Relaxed structures from a DFT study of the aqueous cleavage of the W-O bond of WO2(OH)-OWO2OH (a cluster model of WO3) by HF2⁻; 1 further explicit water

They can include metastable forms and fragments. Learned potentials proposed many of the starting structures.

The reactants' complex (2 F, 5 H, 8 O and 2 W atoms, charge -1, singlet), relaxed in B3LYP-D4 in a continuum of water:
17
pbc="F F F"
O -2.658 -1.449 -1.228
W -1.941 -1.67 0.332
O -2.782 -2.947 1.149
O -2.134 -0.118 1.341
O -0.131 -2.15 0.118
W 1.498 -1.412 -0.574
O 1.132 -0.233 -1.825
O 2.403 -0.591 0.726
O 2.493 -2.676 -1.252
F 2.24 1.756 1.266
F -1.766 2.136 0.158
O 0.425 2.172 -0.727
H -2.031 0.78 0.898
H 0.615 1.327 -1.211
H 2.327 0.762 1.059
H -0.757 2.145 -0.25
H 1.066 2.169 0.021

The products' complex (2 F, 5 H, 8 O and 2 W atoms, charge -1, singlet), relaxed in B3LYP-D4 in a continuum of water:
17
pbc="F F F"
O 2.882 -2.21 1.85
W 1.707 -1.252 1.004
O 2.558 0.258 0.339
O 0.443 -0.774 2.105
O 0.993 -2.293 -0.373
W -2.15 -0.085 -0.817
O -3.854 -0.269 -1.032
O -1.353 -1.556 -1.344
O -2.108 -0.428 1.062
F -1.317 1.634 -0.262
F -1.825 0.814 -2.522
O 1.258 2.451 0.005
H 2.054 1.139 0.191
H -1.229 -0.507 1.502
H 0.107 -2.034 -0.773
H 0.317 2.201 -0.127
H 1.518 2.911 -0.809

An intermediate (2 F, 5 H, 8 O and 2 W atoms, charge -1, singlet), relaxed in B3LYP-D4 in a continuum of water:
17
pbc="F F F"
O 1.79 -1.693 1.847
W 1.314 -0.011 1.967
O 2.47 0.838 2.974
O -0.313 0.092 2.722
O 1.261 0.752 0.239
W 0.372 0.889 -1.455
O 1.457 -0.516 -2.16
O 1.198 2.239 -2.107
O -1.099 1.776 -0.626
F -0.818 0.565 -2.954
F -2.199 -0.857 1.593
O -0.789 -1.028 -0.709
H -1.404 -0.459 2.124
H -1.829 1.32 -0.177
H 1.263 -1.451 -1.984
H -1.315 -1.483 -1.386
H -1.36 -0.975 0.093

An intermediate (2 F, 5 H, 8 O and 2 W atoms, charge -1, singlet), relaxed in B3LYP-D4 in a continuum of water:
17
pbc="F F F"
O -2.465 1.387 1.429
W -1.578 0.891 0.021
O -3.069 0.946 -1.187
O -0.417 2.164 -0.241
O -0.674 -0.614 0.662
W 1.043 -1.433 1.124
O 0.52 -3.082 1.202
O 1.906 0.753 0.692
O 1.06 -0.928 2.793
F 1.318 -1.347 -0.909
F 2.949 -1.758 1.041
O -0.731 -0.115 -1.957
H -2.919 0.668 -2.105
H 2.2 1.182 1.511
H 1.249 1.371 0.302
H -0.496 0.51 -2.662
H 0.103 -0.595 -1.717

An intermediate (2 F, 5 H, 8 O and 2 W atoms, charge -1, singlet), relaxed in B3LYP-D4 in a continuum of water:
17
pbc="F F F"
O -1.744 1.94 1.422
W -0.107 2.035 0.691
O -0.247 2.244 -1.055
O 0.76 3.395 1.375
O 0.811 0.421 0.962
W 1.29 -1.291 0.192
O 1.15 -2.254 1.623
O 2.993 -1.032 0.018
O -0.967 -1.459 -0.164
F -2.865 -0.183 1.275
F 1.146 -2.716 -1.099
O 0.901 -0.177 -1.82
H -1.617 -0.996 0.417
H -1.274 -1.319 -1.074
H 0.505 0.724 -1.737
H 1.693 -0.079 -2.373
H -2.43 0.746 1.345

The products' complex (2 F, 5 H, 8 O and 2 W atoms, charge -1, singlet), relaxed in B3LYP-D4 in a continuum of water:
17
pbc="F F F"
O 2.764 -2.322 2.298
W 1.432 -1.342 1.722
O 2.056 0.195 1.1
O 0.245 -1.059 3.19
O 0.613 -2.18 0.394
W -1.488 1.248 -0.979
O -3.129 0.746 -1.192
O -0.806 -0.888 -1.398
O -1.63 2.934 -0.627
F -1.206 0.599 0.799
F -0.982 1.37 -2.823
O 0.781 1.441 -0.827
H -0.375 -1.035 -2.255
H -0.562 -0.538 3.041
H -0.25 -1.377 -0.715
H 1.271 1.244 -1.641
H 1.268 0.964 -0.087

The reactants' complex (2 F, 5 H, 8 O and 2 W atoms, charge -1, singlet), relaxed in B3LYP-D4 in a continuum of water:
17
pbc="F F F"
O 2.376 -1.036 0.451
W 1.386 -1.322 -1.002
O 1.908 -2.809 -1.745
O 1.631 0.006 -2.163
O -0.43 -1.431 -0.52
W -2.003 -0.567 0.162
O -3.058 -1.943 0.157
O -2.385 -0.04 1.96
O -2.683 0.505 -1.012
F 0.749 2.209 -1.657
F 1.711 0.613 2.101
O -0.492 1.159 0.56
H 2.035 -0.071 1.431
H -0.098 1.585 -0.233
H -2.053 0.832 2.233
H 0.254 0.994 1.178
H 1.151 1.316 -1.901
